Simulation summary

Q: What does RPA@PBEsol//r2SCAN+rVV10 give for the reaction H(surface) + HF(g) → F(surface) + H2(g) on Si0.5Ge0.5(100)-(2×1), with one H on each dimer atom, after replacing 3.3 H per nm² by F (1.23 nm² cell) (remark: r2SCAN+rVV10 missed its lab check on metals; one random arrangement of the alloy)?
A: The average reaction energy from zero to this coverage is -0.96 eV.

Q: What does PBEsol (partly with r2SCAN force constants) + T-matrix and Boltzmann transport give for a substitutional La impurity at the Ga site (La$_{Ga}$) in β-Ga$_2$O$_3$ in C2/m (octahedral Ga site, neutral charge state, defect concentration 1 × 10²⁰ cm⁻³) (remark: the same calculation in r2SCAN missed its lab check; the longest shear waves are probably too slow)?
A: The mean phonon scattering rate at 1 THz due solely to defect-induced IFC changes is 2.3 ns⁻¹.

Q: What does rev-vdW-DF2 give for CH$_3$CO adsorbed on Ru/Si-terminated CsCl-type RuSi(110) (remark: this method missed its lab check)?
A: The formation energy relative to CH$_4$(g), H$_2$O(g) and H$_2$(g) is 1.87 eV.

Q: What does B3LYP-D4/C-PCM with no outer waters give for [Co(C$_3$H$_2$O$_4$)(H$_2$O)$_4$] in aqueous solution (octahedral, quartet, ligand bound by 2 carboxyl O; ligand, in any protonation state: malonate)?
A: The distance from the Co center to the coordinated carboxyl oxygen is 2.046 Å, the distance from Co to the nearest coordinated water oxygen is 2.146 Å and the length of the longest cobalt–water bond is 2.174 Å.

Q: What does r2SCAN-D4//ωB97X-D3(BJ) give for the gas-phase dissociative ionization e⁻ + ZnEt(OMe) → Zn(OMe) + C2H5⁺ + 2 e⁻ (remark: not checked against measurements)?
A: The reaction threshold energy from thermochemistry at 0 K is 10.99 eV.

Task: estimate the RPBE on r2SCAN+rVV10 geometries result for one Pt atom on free-standing pristine monolayer 1T-PtSe2 (remark: the same calculation in r2SCAN+rVV10 missed its lab check; a lower state that displaces an atom of the sheet isn't counted).
Answer: E$_{bind}$ at the most favourable binding site, free-atom reference, positive when bound 2.58 eV

Q: What does ωB97M-V/SMD//B3LYP-D4 with 12 explicit outer waters give for [IrCl5(H2O)]²⁻ in aqueous solution (six-coordinate octahedral, total spin 0)?
A: The total intrinsic atomic orbital (IAO) charge on the outer waters is -0.30 e.

Q: What does PBEsol on r2SCAN geometries give for In_i in amorphous Al$_3$O$_3$N (E$_F$ − E$_{VBM}$ = E$_g$/2) (remark: not checked against measurements; a learned potential made the glass)?
A: The charge state with the lowest formation energy is 1 e.